formula & space group & expt. & method & remark & E_form [eV/atom] \\
\hline
Ba2Al6BiSb & Amm2 & - & rMS-RPBEl & doubtful: it includes the strain energy of another functional's geometry & -0.24 \\
GaAlNAs & P2221 & - & r²SCAN & - & -0.47 \\
Al₂Ba₂Ga₂SSe₇ & Cm & - & LDA & doubtful: it includes the strain energy of another functional's geometry & -1.20 \\
Na3Ir3Se5S & Cm & - & r²SCAN & - & -0.74 \\
BeMg₃OP₂ & P4/mmm & - & MACE-MPA-0 (machine-learned potential) & - & -0.90 \\
RhAuSn2 & P-3m1 & - & r²SCAN & - & -0.34 \\
Ca2RuZn6 & P-3m1 & - & HSE06 & - & -0.19 \\
Au₂Cl₆SnSr & R3̄ & - & PBEsol & - & -1.01 \\
BaAgAl3 & I4mm & - & MS1 & - & -0.30 \\
Rh₆TiW & P6̄m2 & - & r²SCAN & - & -0.49 \\
Co3RhAs4 & Pm & - & PBEsol & - & -0.38 \\
AgAl₂ISe₃ & Cm & - & r²SCAN & - & -0.84 \\
BaBiNiO₆ & P312 & - & WC & doubtful: it includes the strain energy of another functional's geometry & -1.17 \\
titanium monosilicide (TiSi) & Cmcm & TiSi (Pnma): formation enthalpy = -0.824 eV/atom & HSE06 & doubtful: it includes the strain energy of another functional's geometry & -0.82 \\
NbPtTa₃ & Cm & - & optB88-vdW & doubtful: it includes the strain energy of another functional's geometry & -0.21 \\
As₃Ba₂I₃Ra₄ & P1̄ & - & r²SCAN & - & -1.73 \\
AuCs₃I₂ & I4/mmm & - & PET-MAD-S 1.6 (machine-learned potential) & - & -1.36 \\
Cl₅F₃Pt₂ & Cm & - & WC & doubtful: it includes the strain energy of another functional's geometry & -0.70 \\
GeK₂SeTe & P2₁/m & - & PET-MAD-S 1.6 (machine-learned potential) & - & -0.89 \\
BaGa₂Se₄ & I4/m & - & SCAN & doubtful: it includes the strain energy of another functional's geometry & -1.15 \\
AlS₂Sb₃Se₄ & Cm & - & LAK & doubtful: it includes the strain energy of another functional's geometry & -0.35 \\
Cd₂InNaS₂Se₂ & Fmm2 & - & r²SCAN & - & -0.91 \\
Na4CaSb2 & R-3m & - & r²SCAN+rVV10 & - & -0.69 \\
Ge₅Sb₈Si & Cc & - & LDA & - & 0.25 \\